Q: What does DFT-r2SCAN give for Cu2ZnO4 (I41/amd, #141)?
A: The copper 3d occupation number per atom is 9.0, the occupied Cu 3d band center relative to the valence band maximum is -2.96 eV, the zinc 3d occupation number per atom is 9.9, the occupied Zn 3d band center relative to the valence band maximum is -4.92 eV, the oxygen 2p occupation number per atom is 5.1 and the occupied O 2p band center relative to the valence band maximum is -3.31 eV.

Task: estimate the DFT-r2SCAN result for HfNiRuZn (Pmmm, #47).
Answer: hafnium 5d occupation number per atom 3.2, Hf 5d-band center vs. E_F (occupied states) -3.26 eV, nickel 3d occupation number per atom 8.9, Ni 3d-band center vs. E_F (occupied states) -2.21 eV, ruthenium 4d occupation number per atom 7.6 and Ru 4d-band center vs. E_F (occupied states) -2.61 eV

Task: estimate the DFT-r2SCAN result for Ir2ZnIn (Fm-3m, #225).
Answer: indium 5p occupation number per atom 2.4 and In 5p-band center vs. E_F (occupied states) -4.35 eV

Q: What does r²SCAN+U give for KCrW2O8 (P-3m1, #164)?
A: The potassium 3p occupation number per atom is 6.0, the occupied K 3p band center relative to the valence band maximum is -11.60 eV, the chromium 3d occupation number per atom is 4.0, the occupied Cr 3d band center relative to the valence band maximum is -2.23 eV, the tungsten 5d occupation number per atom is 3.1 and the occupied W 5d band center relative to the valence band maximum is -4.29 eV.

Q: What does r²SCAN+U give for Sr2YMn2GaO7 (Ima2, #46)?
A: The gallium 4p occupation number per atom is 0.8, the occupied Ga 4p band center relative to the valence band maximum is -5.53 eV, the oxygen 2p occupation number per atom is 5.2 and the occupied O 2p band center relative to the valence band maximum is -4.04 eV.

Task: estimate the r²SCAN+rVV10 result for (NH4)2SO4 (Pna21, #33).
Answer: nitrogen 2p occupation number per atom 4.2, occupied N 2p band center relative to the valence band maximum -6.72 eV, hydrogen 1s occupation number per atom 0.5, occupied H 1s band center relative to the valence band maximum -6.94 eV, sulfur 3p occupation number per atom 1.2 and occupied S 3p band center relative to the valence band maximum -5.49 eV

Task: estimate the DFT-r2SCAN result for Ni2Rh5Ir2 (P-1, #2).
Answer: nickel 3d occupation number per atom 8.7, Ni 3d-band center vs. E_F (occupied states) -2.09 eV, rhodium 4d occupation number per atom 8.2, Rh 4d-band center vs. E_F (occupied states) -3.19 eV, iridium 5d occupation number per atom 7.8 and Ir 5d-band center vs. E_F (occupied states) -3.84 eV

Task: estimate the DFT-r2SCAN result for Cu2NiCr3Se8 (R-3m, #166).
Answer: selenium 4p occupation number per atom 4.6 and Se 4p-band center vs. E_F (occupied states) -3.23 eV

Q: What does DFT-r2SCAN give for LaCo2SnSb (P4/nmm, #129)?
A: The antimony 5p occupation number per atom is 3.6 and the Sb 5p-band center vs. E_F (occupied states) is -3.61 eV.

Task: estimate the r²SCAN+rVV10 result for PbSnSe2 (P4/mmm, #123).
Answer: lead 6s occupation number per atom 1.9, Pb 6s-band center vs. E_F (occupied states) -8.05 eV, lead 6p occupation number per atom 1.6, tin 5s occupation number per atom 1.9, Sn 5s-band center vs. E_F (occupied states) -6.38 eV and tin 5p occupation number per atom 1.7

Task: estimate the DFT-r2SCAN result for NiCu2Al6 (Immm, #71).
Answer: nickel 3d occupation number per atom 8.9, Ni 3d-band center vs. E_F (occupied states) -2.41 eV, copper 3d occupation number per atom 9.7, Cu 3d-band center vs. E_F (occupied states) -4.18 eV, aluminum 3p occupation number per atom 2.2 and Al 3p-band center vs. E_F (occupied states) -3.49 eV

Q: What does DFT-r2SCAN give for Ta4C2N (R-3m, #166)?
A: The tantalum 5d occupation number per atom is 3.5, the Ta 5d-band center vs. E_F (occupied states) is -3.84 eV, the carbon 2p occupation number per atom is 3.3, the C 2p-band center vs. E_F (occupied states) is -5.52 eV, the nitrogen 2p occupation number per atom is 4.2 and the N 2p-band center vs. E_F (occupied states) is -6.27 eV.

Task: estimate the DFT-r2SCAN result for Ca2NiZn2P3 (P63/mmc, #194).
Answer: nickel 3d occupation number per atom 9.0, Ni 3d-band center vs. E_F (occupied states) -1.49 eV, zinc 3d occupation number per atom 10, Zn 3d-band center vs. E_F (occupied states) -7.28 eV, phosphorus 3p occupation number per atom 4.7 and P 3p-band center vs. E_F (occupied states) -2.90 eV

Q: What does r²SCAN+rVV10 give for C6H6ClN3 (P21/c, #14)?
A: The chlorine 3p occupation number per atom is 5.7 and the occupied Cl 3p band center relative to the valence band maximum is -0.66 eV.

Q: What does r²SCAN+U give for Ba2UF8 (I4/mmm, #139)?
A: The barium 5p occupation number per atom is 5.9, the occupied Ba 5p band center relative to the valence band maximum is -11.52 eV, the uranium 6d occupation number per atom is 1.1, the occupied U 6d band center relative to the valence band maximum is -5.35 eV, the uranium 5f occupation number per atom is 2.6 and the occupied U 5f band center relative to the valence band maximum is -1.05 eV.

Q: What does DFT-r2SCAN give for ZrNi3P2 (C2/m, #12)?
A: The zirconium 4d occupation number per atom is 3.2, the Zr 4d-band center vs. E_F (occupied states) is -3.28 eV, the nickel 3d occupation number per atom is 8.8, the Ni 3d-band center vs. E_F (occupied states) is -2.65 eV, the phosphorus 3p occupation number per atom is 3.8 and the P 3p-band center vs. E_F (occupied states) is -5.56 eV.

Q: What does DFT-r2SCAN give for Zr4PSe5 (C2/m)?
A: The zirconium 4d occupation number per atom is 2.9, the phosphorus 3p occupation number per atom is 3.8, the P 3p-band center vs. E_F (occupied states) is -4.39 eV, the selenium 4p occupation number per atom is 4.5 and the Se 4p-band center vs. E_F (occupied states) is -3.35 eV.

Task: estimate the DFT-r2SCAN result for Sr4GaSn (C2/c, #15).
Answer: gallium 4s occupation number per atom 1.7, Ga 4s-band center vs. E_F (occupied states) -5.58 eV, gallium 4p occupation number per atom 3.4, Ga 4p-band center vs. E_F (occupied states) -0.86 eV, tin 5s occupation number per atom 1.7 and Sn 5s-band center vs. E_F (occupied states) -6.88 eV

Task: estimate the r²SCAN+rVV10 result for Ca3BiSb (Pmmn, #59).
Answer: antimony 5p occupation number per atom 5.0 and occupied Sb 5p band center relative to the valence band maximum -1.72 eV

Q: What does DFT-r2SCAN give for LaNi2Sn (Pnma, #62)?
A: The tin 5s occupation number per atom is 1.4, the Sn 5s-band center vs. E_F (occupied states) is -8.21 eV, the tin 5p occupation number per atom is 3.0 and the Sn 5p-band center vs. E_F (occupied states) is -3.14 eV.

Task: estimate the DFT-r2SCAN result for RbH3 (R3m, #160).
Answer: rubidium 4p occupation number per atom 6.0, occupied Rb 4p band center relative to the valence band maximum -10.68 eV, hydrogen 1s occupation number per atom 1.2 and occupied H 1s band center relative to the valence band maximum -3.66 eV

Q: What does DFT-r2SCAN give for Sr2PtZn4Ge3 (P-4m2, #115)?
A: The germanium 4p occupation number per atom is 4.0 and the Ge 4p-band center vs. E_F (occupied states) is -2.80 eV.

Task: estimate the r²SCAN+rVV10 result for In2SiTe6 (C2/c, #15).
Answer: tellurium 5p occupation number per atom 4.2 and occupied Te 5p band center relative to the valence band maximum -2.38 eV

Task: estimate the DFT-r2SCAN result for Ta2V4W5 (P-1, #2).
Answer: tantalum 5d occupation number per atom 4.1, Ta 5d-band center vs. E_F (occupied states) -2.06 eV, vanadium 3d occupation number per atom 3.9, V 3d-band center vs. E_F (occupied states) -1.43 eV, tungsten 5d occupation number per atom 5.0 and W 5d-band center vs. E_F (occupied states) -2.44 eV